Computed values

ordered InP<sub>0.5</sub>Sb<sub>0.5</sub> [P4/mmm, tetragonal] / r2SCAN meta-GGA / density of electronic states g(E) within roughly 0.2 eV on either side of the Fermi level: 0.553 states/eV per atom / average electron speed at the Fermi level: 7.378 10⁵ m/s
CoOPdS [R3m, rhombohedral], +2.4% [0001] uniaxial strain / GGA-PBEsol (remark: doubtful) / density of electronic states g(E) within roughly 0.2 eV on either side of the Fermi level: 0.487 states/eV per atom
HfN<sub>4</sub>Nb<sub>2</sub>Zr [Pmm2, orthorhombic] / optB88-vdW / density of electronic states g(E) within roughly 0.2 eV on either side of the Fermi level: 0.435 states/eV per atom
Pd2GeSi [P21/m], +3% shear strain between [001] and [100] / r2SCAN meta-GGA / density of electronic states g(E) within roughly 0.2 eV on either side of the Fermi level: 0.278 states/eV per atom / strain energy per atom: 4.015 meV per atom / shearing stress (τ): 2.791 GPa
CGeSn<sub>2</sub> [P6<sub>3</sub>mc, hexagonal], +2% (0001) biaxial strain / optB86b-vdW / density of electronic states g(E) within roughly 0.2 eV on either side of the Fermi level: 0.178 states/eV per atom
ordered Zr<sub>0.4</sub>Ti<sub>0.6</sub>N [R-3m, rhombohedral], +1% (0001) biaxial strain / AM05 / density of electronic states g(E) within roughly 0.2 eV on either side of the Fermi level: 0.387 states/eV per atom / strain energy per atom: 3.094 meV per atom / direction-averaged in-plane stress σ<sub>ip</sub> (positive for tension): 4.672 GPa
TiWRu3Ni3 [Pmm2] / GGA-PBEsol / density of electronic states g(E) within roughly 0.2 eV on either side of the Fermi level: 0.965 states/eV per atom
K2NiF4-type Ba2RuO4 [I4/mmm], +2% uniaxial strain along [100] / LAK / density of electronic states g(E) within roughly 0.2 eV on either side of the Fermi level: 0.552 states/eV per atom
fluorite-type NiSi<sub>2</sub> / GGA-PBEsol / density of electronic states g(E) within roughly 0.2 eV on either side of the Fermi level: 0.298 states/eV per atom / average electron speed at the Fermi level: 6.610 10⁵ m/s
Co<sub>3</sub>Cu<sub>3</sub>W<sub>2</sub> [Amm2, orthorhombic] / GGA-PBE / density of electronic states g(E) within roughly 0.2 eV on either side of the Fermi level: 0.874 states/eV per atom
Ge<sub>2</sub>NiSi<sub>2</sub>Ta [C2, monoclinic], at 5 GPa / r2SCAN meta-GGA / density of electronic states g(E) within roughly 0.2 eV on either side of the Fermi level: 0.595 states/eV per atom
Co<sub>2</sub>LaSi [R-3m, rhombohedral] / GGA-PBE / density of electronic states g(E) within roughly 0.2 eV on either side of the Fermi level: 0.867 states/eV per atom / average electron speed at the Fermi level: 2.363 10⁵ m/s
O<sub>6</sub>Pb<sub>2</sub>RuTi [P4/mmm, tetragonal] / GGA-PBE / density of electronic states g(E) within roughly 0.2 eV on either side of the Fermi level: 0.372 states/eV per atom
simple cubic Bi / SCAN / density of electronic states g(E) within roughly 0.2 eV on either side of the Fermi level: 0.507 states/eV per atom / average electron speed at the Fermi level: 17.88 10⁵ m/s
L11 CuPt / SCAN (remark: doubtful) / density of electronic states g(E) within roughly 0.2 eV on either side of the Fermi level: 0.388 states/eV per atom
Co<sub>2</sub>Fe<sub>3</sub>Pd [P4/mmm, tetragonal] / revPBE / density of electronic states g(E) within roughly 0.2 eV on either side of the Fermi level: 0.628 states/eV per atom / spin polarisation in the vicinity of the Fermi level: -56.82 % / maximum atom-resolved spin moment: 2.921 Bohr magnetons
TiVSi2 [Pmm2] / r2SCAN meta-GGA / density of electronic states g(E) within roughly 0.2 eV on either side of the Fermi level: 0.545 states/eV per atom / average electron speed at the Fermi level: 4.874 10⁵ m/s
NiAuCu2In2 [P-6m2] / WC / density of electronic states g(E) within roughly 0.2 eV on either side of the Fermi level: 0.330 states/eV per atom
MoN<sub>2</sub>Ru [R-3m, rhombohedral] / r2SCAN meta-GGA / density of electronic states g(E) within roughly 0.2 eV on either side of the Fermi level: 0.733 states/eV per atom / average electron speed at the Fermi level: 4.440 10⁵ m/s
Nb4CN3 [Pmm2], at 12 GPa / GGA-PBE / density of electronic states g(E) within roughly 0.2 eV on either side of the Fermi level: 0.371 states/eV per atom
Cu<sub>3</sub>Fe<sub>2</sub>Ni<sub>5</sub> [P4/mmm, tetragonal] / GGA-PBE / density of electronic states g(E) within roughly 0.2 eV on either side of the Fermi level: 1.030 states/eV per atom / spin polarisation in the vicinity of the Fermi level: -57.63 % / maximum atom-resolved spin moment: 2.898 Bohr magnetons
O<sub>5</sub>TiW [Amm2, orthorhombic], +2.4% (010) biaxial strain / r2SCAN meta-GGA (remark: doubtful) / density of electronic states g(E) within roughly 0.2 eV on either side of the Fermi level: 0.059 states/eV per atom
Mn<sub>3</sub>Pt [Pm-3m, cubic], in the unit cell of PtNi<sub>3</sub> / GGA-PBEsol (remark: doubtful) / density of electronic states g(E) within roughly 0.2 eV on either side of the Fermi level: 1.226 states/eV per atom
C54-Si<sub>2</sub>Ti, +2% [001] uniaxial strain / DFT-LDA / density of electronic states g(E) within roughly 0.2 eV on either side of the Fermi level: 0.378 states/eV per atom
ordered Zr<sub>0.5</sub>Ti<sub>0.5</sub>Se<sub>2</sub> [P-4m2, tetragonal], at 1.5 GPa / GGA-PBE (remark: doubtful) / density of electronic states g(E) within roughly 0.2 eV on either side of the Fermi level: 0.114 states/eV per atom
MgMn [Pm-3m] / DFT-LDA (remark: not the ground state) / density of electronic states g(E) within roughly 0.2 eV on either side of the Fermi level: 0.882 states/eV per atom / average electron speed at the Fermi level: 2.737 10⁵ m/s / spin polarisation in the vicinity of the Fermi level: -31.06 % / maximum atom-resolved spin moment: 3.150 Bohr magnetons
CoCrFeSi [F-43m, cubic], at 5 GPa / GGA-PBE / density of electronic states g(E) within roughly 0.2 eV on either side of the Fermi level: 0.853 states/eV per atom / average electron speed at the Fermi level: 1.687 10⁵ m/s / spin polarisation in the vicinity of the Fermi level: 28.81 % / maximum atom-resolved spin moment: 2.276 Bohr magnetons
SnReS₄ [P6̄m2] / PW91 / density of electronic states g(E) within roughly 0.2 eV on either side of the Fermi level: 0.376 states/eV per atom
ErNi₄In [F4̄3m], in the ErNi₄Au lattice / GGA-PBEsol (remark: doubtful: the run may have ended in a false, metastable or unconverged electronic or spin state) / density of electronic states g(E) within roughly 0.2 eV on either side of the Fermi level: 3.204 states/eV per atom / spin polarisation in the vicinity of the Fermi level: -81.55 % / maximum atom-resolved spin moment: 2.540 Bohr magnetons
AgAl<sub>5</sub>Ti<sub>2</sub> [P2, monoclinic] / PW91 / density of electronic states g(E) within roughly 0.2 eV on either side of the Fermi level: 0.647 states/eV per atom
ordered Cd<sub>0.5</sub>Mg<sub>0.5</sub> [P-6m2, hexagonal] / GGA-PBEsol / density of electronic states g(E) within roughly 0.2 eV on either side of the Fermi level: 0.306 states/eV per atom / average electron speed at the Fermi level: 11.09 10⁵ m/s
SnTi<sub>2</sub> [P6<sub>3</sub>/mmc, hexagonal], at 7.5 GPa / revPBE (remark: doubtful) / density of electronic states g(E) within roughly 0.2 eV on either side of the Fermi level: 0.470 states/eV per atom